Computed values

crystal & space group & case & method & remark & result \\
\hline
SrTiIrGa & F-43m & - & DFT-PBEsol & doubtful & mean electronic relative permittivity 34.40; long-wavelength refractive index (mean over directions) 5.865 \\
Zr2Ti2GeSi & P4mm, tetragonal & +2% (001) biaxial strain & DFT-r2SCAN & - & lattice constant a 3.889 Å; lattice constant c 7.298 Å; density 5.701 g/cm³; mean distance to the nearest neighbour 2.738 Å; shortest distance from Ti to its first shell of neighbours 2.684 Å; longest distance from Ti to its first shell of neighbours 2.750 Å \\
Ca4SeSF4 & C2/m & - & DFT-PBEsol & - & volume 17.5 Å³ per atom \\
Fe2CuAl3 & P4/mmm & +0.75% uniaxial strain along [110] & PET-OMat-S (machine-learned potential) & - & volume 12.3 Å³ per atom \\